Crystal; Symmetry; Case; Method; Remark; Result
ordered HgS0.5Se0.5; #156; Vac_Hg⁰ (next to 3 S and 1 Se), periodic cell with 36 atoms; r²SCAN; -; "average outward relaxation of the first-neighbor shell around the defect -0.137 Å; greatest distance moved by any host atom 0.251 Å"
Hf2MgZr; #99; Zn_Mg, on 1 of 9 sublattice sites; r2SCAN+SOC; doubtful: it includes the strain energy of another functional's geometry; substitutional energy -0.25 eV
MnFe5CoNi; Immm; neutral Ni vacancy, 32-atom cell, from the pure elements; r2SCAN+rVV10; doubtful: it includes the strain energy of another functional's geometry; formation energy E_f 2.23 eV
AsB3P2; #156; (11-20) face, slab thickness = 9.8 Å; HSE06; doubtful: it includes the strain energy of another functional's geometry; surface energy 1.90 J m⁻²
ZrCuGa; P-6m2; (11-20) surface, 10.4 Å film; r²SCAN; -; density of states within about 0.2 eV of the Fermi energy 0.609 states/eV per atom
IrMn2N; #187; (11-20) face, slab thickness = 6.6 Å; r²SCAN; doubtful: the cells may be in different spin or electronic states, so their differences needn't come from the stated change; total magnetic moment per atom 1.27 Bohr magnetons per atom
hcp Ag; #194; Mo_Ag, on 1 of 36 sublattice sites; PBEsol; -; "density of states within about 0.4 eV of the Fermi energy 0.366 states/eV per atom; spin polarization around the Fermi energy -1.54 %; net spin magnetic moment per cell 2.111 μB; maximum local spin moment 1.829 μB"
CaF2-type N2U; -; -; PBEsol; -; computed VBM–CBM gap 0.68 eV
Ga2Hf2W; #127; (100) face, slab thickness = 10.3 Å; LDA; -; density of states within about 0.2 eV of the Fermi energy 0.907 states/eV per atom
SrMgGe; Pnma; (100) surface, 7.8 Å film; PBEsol; -; surface energy 1.04 J m⁻²
Cd3Hg2Se5; R3m; (11-20) surface, 8.6 Å film; r²SCAN; -; ionization potential 5.79 eV
Cu2Te3Ti; #11; two-dimensional crystal, N = 2 layers; HSE12s; doubtful; electron affinity 4.27 eV
Ga6NP5; #156; Vac_P⁰ (site 5 of 5), 48-atom cell, chemical potentials of the pure elements; r2SCAN+D4; -; formation energy E_f 3.42 eV
ordered Sn0.5Ge0.25Si0.25O2; #10; -; PBEsol; -; orientationally averaged effective hole mass (harmonic average) 1.380 m₀
Ni2ZrGe2; I4/mmm; -; PBEsol; -; "density of states within about 0.2 eV of the Fermi energy 0.628 states/eV per atom; Voigt–Reuss–Hill shear modulus 62.55 GPa; E_Hill 166.6 GPa; C11 226.4 GPa; C12 115.0 GPa; C13 140.5 GPa"
CeRuSi3; #107; (100) face, slab thickness = 6.2 Å; r2SCAN+SOC; -; work function 4.08 eV
Li3AsSSe3; Cm; -; HSE06; -; "unit cell dimension a 8.270 Å; unit cell dimension b 8.296 Å; lattice constant c 6.715 Å; ρ_calc 3.298 g/cm3; average nearest-neighbor distance 2.329 Å; average nearest-neighbor distance around As (CN = 4) 2.285 Å"
AgF2Rb; #166; -; PBEsol+D3; doubtful: it includes the strain energy of another functional's geometry; heat of formation -1.73 eV per atom
BaMoWO6; P312; -; PBEsol; -; heat of formation -2.34 eV per atom
FPRhSr; #129; -; r2SCAN+SOC; -; density of states within about 0.4 eV of the Fermi energy 0.425 states/eV per atom
AlY2Zn; #38; Cd_Zn, on 1 of 6 sublattice sites; r2SCAN+SOC; -; density of states within about 0.4 eV of the Fermi energy 0.875 states/eV per atom
ordered Ge0.75Si0.25; #8; Vac_Ge⁰ (site 2 of 12), supercell size: 64 atoms, chemical potential limit: Si-rich; LDA; doubtful: it includes the strain energy of another functional's geometry; formation energy E_f 2.31 eV
Ta3Mo8; C2/m; (100) surface, 11.3 Å film; HSE06; -; computed VBM–CBM gap 0.00 eV
PtPd2Ge4; R-3m; (11-20) surface, 3.9 Å film; PBEsol; -; surface energy 1.00 J m⁻²